DFT results

## Zr<sub>2</sub>Rh<sub>2</sub>BiSb (space group R3m), (11-20) face, 9.0 Å film
HSE06@PBE results
valence band maximum below the vacuum level: 4.05 eV

## Mn<sub>2</sub>HgSn (space group Pmmm), aluminum substitutional on tin, 1 in 8
DFT (PBE) results
energy of substitution: -0.58 eV

## cristobalite-type BPO4 (space group I-4), neutral Li interstitial, 30-atom cell, from the pure elements
SCAN results
remark: doubtful: it includes the strain energy of another functional's geometry
E<sub>f</sub>: 2.74 eV

## Sc<sub>2</sub>CO (space group P-6m2), (11-20) face, 7.5 Å film
DFT (PBE) results
remark: doubtful: it includes the strain energy of another functional's geometry
surface energy γ: 1.20 J/m^2

## Li<sub>4</sub>NH (space group I4<sub>1</sub>/a), (0 0 1) face, 4.9 Å film
DFT (r2SCAN) results
valence band maximum below the vacuum level: 2.55 eV

## Zr<sub>2</sub>N<sub>2</sub>ClBr (space group R3m), 2D sheet, 2 layers
PBE+D3(BJ) results
nearest-neighbor distance averaged over all atoms: 2.364 Å
thickness t measured between outermost atomic centres: 15.87 Å
mean interlayer spacing ⟨d⟩: 9.472 Å

## ScZnInO<sub>4</sub> (space group R3m), (11-20) face, 6.9 Å film
DFT (PBE) results
surface energy γ: 0.97 J/m^2

## AuCu, thin (110)-oriented layer, about 10 Å thick
DFT (PBEsol) results
remark: doubtful
thickness t measured between outermost atomic centres: 8.016 Å

## Mg<sub>3</sub>ZnCd<sub>6</sub>In<sub>6</sub> (space group P1)
DFT (PBEsol) results
average DOS within approximately ±0.4 eV of the Fermi level: 0.368 states/eV per atom

## Li (space group Fm-3m), neutral B interstitial, 36-atom cell
PW91 results
average DOS within approximately ±0.4 eV of the Fermi level: 0.462 states/eV per atom

## Ti<sub>2</sub>CdPb (space group I4/mmm), neutral interstitial cadmium, 32-atom cell, from the pure elements
SevenNet-l3i5 (machine-learned potential) results
E<sub>f</sub>: 3.23 eV

## Cd2Zn5O7 (space group R3m), neutral Zn vacancy (site 2 of 5), 42-atom cell, from the pure elements
DFT (r2SCAN) results
remark: doubtful: it includes the strain energy of another functional's geometry
E<sub>f</sub>: 6.13 eV

## ordered Ga<sub>0.2</sub>Al<sub>0.8</sub>P (space group I-4)
PBEsol+D3(BJ) results
remark: doubtful: it includes the strain energy of another functional's geometry
formation energy from the elements: -0.47 eV per atom

## MoPt2-type VNi<sub>2</sub>, (0 0 1) face, 11.3 Å film
DFT (PBE) results
average DOS within approximately ±0.2 eV of the Fermi level: 1.202 states/eV per atom

## AlSc4N5 (space group I4/m)
hybrid DFT (HSE06) results
theoretical energy band gap: 1.29 eV

## Pt2SSe2Te (space group P3m1)
PBE+D3(BJ) results
lowest ω<sub>opt</sub>(Γ) (< 0 if imaginary): 45.30 1/cm

## RuCuBC (space group Amm2), (0 1 0) face, 7.0 Å film
MACE-MPA-0 (machine-learned potential) results
surface energy γ: 1.42 J/m^2

## GeAs (space group I4mm)
WC results
average DOS within approximately ±0.2 eV of the Fermi level: 0.267 states/eV per atom
average Fermi velocity: 13.18 10⁵ m/s

## rutile TiO2 (space group P42/mnm)
r2SCAN0 results
theoretical largest eigenvalue gap in the neighborhood of the Fermi level: 4.419 eV
theoretical E<sub>LUMO</sub> − E<sub>HOMO</sub>: 4.419 eV
measured: band gap 3.06 eV (rutile)

## WMo2S6 (space group Cm)
PBE+D3(BJ) results
V/N: 17.2 Å³/atom

## AuCuSn2 (space group P-3m1)
DFT (PBE) results
average DOS within approximately ±0.2 eV of the Fermi level: 0.319 states/eV per atom
average Fermi velocity: 11.34 10⁵ m/s

## SnSi<sub>2</sub>CGe<sub>2</sub> (space group Imm2), (0 1 0) face, 3.8 Å film
DFT (PBEsol) results
average DOS within approximately ±0.2 eV of the Fermi level: 0.411 states/eV per atom

## fcc Ir (space group Fm-3m), (110) surface, 12.2 Å film
r2SCAN+rVV10 results
workfunction: 5.06 eV
measured: work function 5.42 eV (fcc, single crystal, (110) face, field emission retarding potential)

## CuAu-ordered GaAlN2 (space group P-4m2), Mg substituting for Al, 1 in 8
DFT (LDA) results
remark: doubtful
net spin magnetic moment per cell: 0.343 μB
largest single-site spin moment (m<sub>max</sub>): 0.041 μB

## Pt<sub>2</sub>Ge (space group P31m), neutral germanium vacancy (site 1 of 2), 27-atom cell, Ge-rich
DFT (r2SCAN) results
remark: doubtful: it includes the strain energy of another functional's geometry
E<sub>f</sub>: 2.15 eV

## ordered Hf<sub>1.5</sub>Zr<sub>1.5</sub>N<sub>4</sub> (space group R-3m)
PET-OMat-S (machine-learned potential) results
polycrystalline transverse sound velocity: 2.984 km/s
Debye temperature from elastic constants: 419.1 K

## MoGeSi (space group I4mm)
DFT (r2SCAN) results
remark: doubtful: it includes the strain energy of another functional's geometry
formation energy from the elements: -0.26 eV per atom

## Li3Al2 (space group R-3m), (10-11) surface, 11.1 Å film
PET-OMAD-S (machine-learned potential) results
surface energy γ: 0.89 J/m^2

## NaHS (space group P21/m), neutral Na vacancy, 36-atom cell
DFT (LDA) results
remark: doubtful
net spin magnetic moment per cell: 0.001 μB
largest single-site spin moment (m<sub>max</sub>): 0.000 μB

## CuZnO<sub>2</sub> (space group P-4m2), under +1% of biaxial strain in the (001) plane
DFT (r2SCAN) results
average DOS within approximately ±0.4 eV of the Fermi level: 0.574 states/eV per atom

## BaPbS<sub>2</sub>O<sub>8</sub> (space group Pmc2<sub>1</sub>), neutral lead on the sulfur site (site 1 of 2), 24-atom cell
DFT (PBE) results
remark: doubtful: the cell, or its vacuum, may be too small for this result
mean outward NN displacement Δr around the defect: 0.578 Å
maximum host-atom displacement Δr<sub>max</sub>: 0.865 Å

## Hf<sub>5</sub>ZrSi<sub>2</sub>O<sub>16</sub> (space group I-4m2)
MACE-MPA-0+D3(BJ) (machine-learned potential) results
Hill-averaged shear modulus G<sub>H</sub>: 92.62 GPa
Young's modulus E in the Hill approximation: 246.7 GPa
highest phonon frequency at q = 0 for the cell used in the calculation: 807.2 1/cm
ΔH<sub>mix</sub> relative to Zr<sub>3</sub>SiO<sub>8</sub> (P-43m) and Hf<sub>3</sub>SiO<sub>8</sub> (P-43m): 1.634 meV atom⁻¹
Hill-averaged Poisson ratio: 0.332
aggregate compressional wave velocity V<sub>P</sub>: 6.560 km/s